Calculated properties

1. Li3SbTe4 (I-42m, #121): B1WC calculated smallest direct gap 1.746 eV